Compound; Symmetry; Case; observed; Method; Remark; Result
rhombohedral LaFeO3; R-3c; (0001)-plane biaxial strain: +2.4%; unstrained LaFeO3 (orthorhombic perovskite, Pnma): saturation moment per atom = 0.0088 μB (single crystal, in a saturating field, weak ferromagnetic moment of canted antiferromagnet, bulk); hybrid DFT (HSE06); -; magnetic moment per atom 1.0 Bohr magnetons per atom
Ga2AlBN4; P-42m; +0.75% shear strain between [100] and [001]; -; DSH; -; calculated smallest direct gap 4.704 eV
CdZn3Se3Te; R3m; -; -; hybrid DFT (HSE06); -; calculated smallest direct gap 1.444 eV
Al3B2As5; Imm2; (100)-plane biaxial strain: -3%; -; hybrid DFT (HSE06); -; "longest As–X distance (X = first-shell neighbor) 2.400 Å; out-of-plane strain normal to (100) 1.715 %"
ReMo2Se2Te4; P-6m2; -; -; optB88-vdW; -; density of states N(E) averaged over approximately E_F ± 0.2 eV 0.270 states/eV per atom
TiAlB4; P6/mmm; 1/1 SL; -; DFT (r2SCAN); -; cell volume per atom 9 A^3/atom
VCo2Zn; I4/mmm; -; -; DFT (r2SCAN); -; cell volume per atom 11 A^3/atom
Zr2Cu2Ag2InAl; P-4m2; keeping the Zr2Pd2Ag2InAl lattice; -; hybrid DFT (HSE06); -; calculated E_gap 0.0 eV
SrMg2P2; P-3m1; -; -; PET-OMAD-S+D3(BJ) (machine-learned potential); -; cell volume per atom 22 A^3/atom
NaLuTe2; R-3m; -; -; PET-OMat-S (machine-learned potential); without LO-TO splitting; ω_max(Γ) 152 1/cm
BaLaCoS4; I4mm; -; -; DFT (r2SCAN); -; cell volume per atom 23 A^3/atom
HfTiCu; P4/nmm; -; -; DFT (PBEsol); -; compression modulus 133 GPa
zinc-blende CdSe; F-43m; -; CdSe (P63mc): bulk modulus = 55 GPa; DFT (PBEsol); -; compression modulus 52 GPa
InAl3SbAs3; Pm; -; -; DFT (r2SCAN); -; direction-averaged hole mass m_h (harmonic mean) 0.253 m₀
Cd3SSeTe; Imm2; -; -; MVS; -; direction-averaged hole mass m_h (harmonic mean) 0.378 m₀
ZnSnBi2; R3m; -; -; AM05; -; "density of states N(E) averaged over approximately E_F ± 0.2 eV 0.166 states/eV per atom; Fermi-surface average of v_F 5.948 10⁵ m/s"
Sr2MgBi2; Cmc21; -; -; DFT (r2SCAN); -; conduction-band effective mass 0.09 m₀
Hf4Ta2Nb2Si3Ge; C2; -; -; DFT (PBEsol); doubtful: it relaxed to a cell whose proportions differ from the given one's by over 8%; cell volume per atom 17 A^3/atom
In2Te5; I4/m; -; -; DFT-LDA; -; calculated E_gap 0.6 eV
Mg2CaBN3; P63/mmc; -; -; SevenNet-0 (machine-learned potential); without LO-TO splitting; ω_max(Γ) 1778 1/cm
TaTi2Al4; I4/mmm; -; -; DFT (r2SCAN); -; formation energy per atom -0.3 eV per atom
K4Be4AsP3; Imm2; -; -; SOGGA11; -; calculated E_gap 0.9 eV
CsKPdO2; C2/m; keeping the KRbPdO2 lattice; -; hybrid DFT (HSE06); -; calculated smallest direct gap 3.336 eV
CsCo2P2; I4/mmm; -; -; hybrid DFT (HSE06); -; cell volume per atom 19 A^3/atom